AlAs (F-43m) with C on 3.12% of the As sites (6.8×10²⁰ cm⁻³), periodic array of neutral dopants, at the undoped r2SCAN lattice, no spin-orbit coupling by TASK on r²SCAN geometries (remark: not checked against measurements) -> Fermi level below the valence band edge (undoped host with as many holes in rigid bands) 0.145 eV, density of states at the Fermi level (undoped host with as many holes in rigid bands) 6.9e+21 per eV per cm³
HfS2 (P-3m1) with P on 5.56% of the S sites (1.7×10²¹ cm⁻³), bulk layered material, ordered neutral dopants, lattice constants fixed at pristine r2SCAN+rVV10 values, SOC neglected by LAK on r²SCAN+rVV10 geometries (remark: not checked against measurements) -> Fermi level below the valence band edge (undoped host with as many holes in jellium) 0.268 eV
AlSb (F-43m) with Ge on 1.56% of the Sb sites (2.7×10²⁰ cm⁻³), periodic array of neutral dopants, at the undoped r2SCAN+rVV10 lattice, no spin-orbit coupling by DFT-r2SCAN (remark: not checked against measurements) -> Fermi level below the valence band edge (undoped host with as many holes in rigid bands) 0.110 eV, density of states at the Fermi level (undoped host with as many holes in rigid bands) 3.7e+21 per eV per cm³
AlSb:Be (F-43m, [Be] = 1.1×10²¹ cm⁻³, 6.25% of the Al sublattice), periodic dopant array, charge state q = 0, cell fixed to the undoped r2SCAN+rVV10 lattice, no SOC by DFT-r2SCAN (remark: not checked against measurements) -> Fermi level below the valence band edge (undoped host with as many holes in rigid bands) 0.272 eV, density of states at the Fermi level (undoped host with as many holes in rigid bands) 6.2e+21 per eV per cm³
GaAlAs2 in the P-4m2 structure with 6.25% substitution of Al by Be (6.8×10²⁰ cm⁻³), chemically ordered alloy, periodic neutral impurities, r2SCAN lattice of the undoped host, spin-orbit coupling neglected by TASK on r²SCAN geometries (remark: not checked against measurements) -> Fermi level below the valence band edge (undoped host with as many holes in rigid bands) 0.192 eV, density of states at the Fermi level (undoped host with as many holes in rigid bands) 5.7e+21 per eV per cm³
GaAlAs2 (P-4m2) with Zn on 3.12% of the Ga sites (3.4×10²⁰ cm⁻³), ordered alloy, periodic array of neutral dopants, at the undoped r2SCAN lattice, no spin-orbit coupling by TASK on r²SCAN geometries (remark: not checked against measurements) -> Fermi level below the valence band edge 0.121 eV, Fermi level below the conduction band edge 2.096 eV
BAs (F-43m) with Mg on 3.12% of the B sites (1.1×10²¹ cm⁻³), periodic array of neutral dopants, at the undoped r2SCAN lattice, no spin-orbit coupling by TASK on r²SCAN geometries (remark: not checked against measurements) -> Fermi level below the valence band edge (undoped host with as many holes in rigid bands) 0.440 eV, density of states at the Fermi level (undoped host with as many holes in rigid bands) 4.2e+21 per eV per cm³
GaAlAs2 in the P-4m2 structure with 6.25% substitution of Ga by Mg (6.8×10²⁰ cm⁻³), chemically ordered alloy, periodic neutral impurities, r2SCAN lattice of the undoped host, spin-orbit coupling neglected by TASK on r²SCAN geometries (remark: not checked against measurements) -> Fermi level below the valence band edge 0.180 eV, Fermi level below the conduction band edge 2.189 eV
Si (Fd-3m) doped with 0.781 at.% substitutional Be (3.9×10²⁰ cm⁻³), neutral dopants in a periodic supercell, undoped r2SCAN lattice parameters, without SOC by DFT-r2SCAN (remark: not checked against measurements) -> Fermi level below the valence band edge 0.217 eV, Fermi level below the conduction band edge 0.902 eV
AlAs (F-43m) with Mg on 1.56% of the Al sites (3.4×10²⁰ cm⁻³), periodic array of neutral dopants, at the undoped r2SCAN lattice, no spin-orbit coupling by LAK on r²SCAN geometries (remark: not checked against measurements) -> Fermi level below the valence band edge (undoped host with as many holes in rigid bands) 0.092 eV, density of states at the Fermi level (undoped host with as many holes in rigid bands) 5.5e+21 per eV per cm³
BN in the cubic F-43m structure with 1.56% of the B atoms replaced by Be (1.3×10²¹ cm⁻³), neutral dopants in a periodic supercell, undoped r2SCAN lattice parameters, without SOC by DFT-r2SCAN (remark: not checked against measurements) -> Fermi level below the valence band edge 0.184 eV, Fermi level below the conduction band edge 5.135 eV
AlP:Be (F-43m, [Be] = 1.5×10²¹ cm⁻³, 6.25% of the Al sublattice), neutral dopants in a periodic supercell, undoped r2SCAN lattice parameters, without SOC by TASK on r²SCAN geometries (remark: not checked against measurements) -> Fermi level below the valence band edge 0.204 eV, Fermi level below the conduction band edge 2.675 eV
Zn-doped GaSb (F-43m, 2.7×10²⁰ cm⁻³, 1.56% of Ga sites substituted), periodic dopant array, charge state q = 0, cell fixed to the undoped r2SCAN+rVV10 lattice, no SOC by LAK on r²SCAN geometries (remark: not checked against measurements) -> Fermi level below the valence band edge 0.162 eV, Fermi level below the conduction band edge 0.910 eV
As-doped ZnTe (F-43m, 5.6×10²⁰ cm⁻³, 3.12% of Te sites substituted), periodic dopant array, charge state q = 0, cell fixed to the undoped r2SCAN+rVV10 lattice, no SOC by LAK on r²SCAN geometries (remark: not checked against measurements) -> Fermi level below the valence band edge (undoped host with as many holes in jellium) 0.161 eV
Ca-doped InAs (F-43m, 5.6×10²⁰ cm⁻³, 3.12% of In sites substituted), periodic dopant array, charge state q = 0, cell fixed to the undoped r2SCAN+rVV10 lattice, no SOC by HSE06 on r²SCAN geometries (remark: not checked against measurements) -> Fermi level below the valence band edge (undoped host with as many holes in rigid bands) 0.190 eV, density of states at the Fermi level (undoped host with as many holes in rigid bands) 4.5e+21 per eV per cm³
Tl-doped SiGe (F-43m, 3.7×10²⁰ cm⁻³, 1.56% of Si sites substituted), chemically ordered alloy, periodic neutral impurities, r2SCAN lattice of the undoped host, spin-orbit coupling neglected by TASK on r²SCAN geometries (remark: not checked against measurements) -> Fermi level below the valence band edge (undoped host with as many holes in rigid bands) 0.213 eV, density of states at the Fermi level (undoped host with as many holes in rigid bands) 2.7e+21 per eV per cm³